{"formula": "the aqueous equilibrium [Ge(C6H4O2)(OH)3]⁻ + H2O ⇌ [Ge(C6H4O2)(OH)4]²⁻ + H⁺", "case": "ligand, in any protonation state: catecholate", "xc": "ωB97M-V/C-PCM//B3LYP-D4 with no outer waters and a literature proton hydration energy", "remark": "the same calculation in ωB97M-V/SMD missed its lab check", "pKa at 25 °C": 18.9}
{"formula": "β-Si3N4(0001) with 6.0 NH2 and 6.0 NH per nm²", "case": "reaction N-H* + Ru(EtCp)(dmpd) → N-Ru(EtCp)* + Hdmpd (first ligand exchange; dmpd = 2,4-dimethylpentadienyl), 1.50 nm² cell", "xc": "RPBE//r²SCAN+rVV10", "remark": "not checked against measurements", "adsorption energy before reaction (negative if bound) [eV]": 0.30, "reaction energy (from the separated reactants to the separated products) [eV]": 1.54, "reaction energy (from the separated reactants to the separated products, at the best site found) [eV]": 1.40, "reaction energy (from the separated reactants to the adsorbed products, before desorption) [eV]": 2.68, "desorption energy of the gaseous product [eV]": -1.14}
{"formula": "the aqueous reaction H2O + GeF3(GeH3) → GeH4 + GeF3(OH)", "case": "undissociated molecules at 1 mol/L in pure water, no explicit solvent", "xc": "LC-ωPBE-D3(BJ)/SMD//B3LYP-D4", "remark": "checked against only a few measurements", "Gibbs energy of reaction at 25 °C [kJ/mol]": 27.6}
{"formula": "gaseous LuBr3", "case": "name: lutetium tribromide", "xc": "ωB97M-V//ωB97X-D3(BJ)", "remark": "not checked against measurements", "vertical ionization energy [eV]": 10.70, "adiabatic ionization energy [eV]": 10.03, "vertical electron affinity [eV]": 1.44, "adiabatic electron affinity [eV]": 1.56, "anion vertical detachment energy [eV]": 1.73}
{"formula": "gaseous [ZnI2]2", "xc": "PBE0-D3(BJ)", "dipole moment [D]": 0.02, "HOMO energy [eV]": -7.55, "calculated HOMO-LUMO gap [eV]": 5.36, "zero-point energy [kJ/mol]": 8.6, "standard entropy at 298 K [J/(mol K)]": 480, "harmonic wavenumber of the strongest infrared band [cm-1]": 272}
{"formula": "reaction Ni(CH2CHCH2)(Cp)* → Ni(CH2CHCH)(Cp)* + H* on Ni(111)", "xc": "harmonic transition-state theory on rev-vdW-DF2", "remark": "this method missed its lab check on barriers; the barrier may be too low, as DFT didn't follow the whole path", "log10 of the forward rate constant in s⁻¹ (200 °C)": 7.8, "log10 of the forward rate constant in s⁻¹ (300 °C)": 8.6, "log10 of the forward rate constant in s⁻¹ (400 °C)": 9.2, "log10 of the backward rate constant in s⁻¹ (300 °C, per site at unit coverages)": -5.5, "log10 of the reaction probability per collision from the gas (300 °C)": 0.0}
{"formula": "neutral In atom interacting with a neutral Xe atom in vacuum", "case": "most stable electronic state found, E = 0 for the dissociated atoms", "xc": "scalar-relativistic PBE0", "remark": "not checked against measurements", "interaction energy (0.35 Å apart) [eV]": 9593.5, "interaction energy (0.4 Å apart) [eV]": 6711.2, "interaction energy (0.45 Å apart) [eV]": 4863.0, "interaction energy (0.5 Å apart) [eV]": 3600.6, "interaction energy (0.6 Å apart) [eV]": 2034.1, "interaction energy (0.7 Å apart) [eV]": 1197.6}
{"formula": "Lu-doped wurtzite GaN with Lu on 8.33% of cation sites", "case": "(0001) film, +2% biaxial strain, one Ga44Lu4N48 SQS", "xc": "r²SCAN+rVV10", "volume per cation site [Å³]": 24.02, "c/a ratio": 1.564, "mean internal parameter u": 0.3847, "mean in-plane stress (positive if tensile) [GPa]": 7.4}